Simulation summary

Task: estimate the transition-state theory on rev-vdW-DF2//r²SCAN+rVV10 (no better than guessing on published processes) result for the initial uptake of RuO4 after the inhibitor 1,3-dimethylimidazol-2-ylidene (100 Pa; a full layer wherever it stays) on clean TiN(100) vs. a-SiO₂ with 4.1 OH/nm² (p_precursor = 10 Pa) (remark: this method missed its lab check on sticking probabilities; first steps on ideal surfaces, not a film's selectivity; one patch of a glass that a learned potential made; the slab has a lower form; this approach missed its lab check on selectivity; uptake on SiO2 may be too high; uptake on TiN(100) is rough).
Answer: log10 of the uptake rate on TiN(100) over that on SiO₂ at 150 °C 11.0 and log10 of the uptake rate on TiN(100) over that on SiO₂ at 250 °C 9.6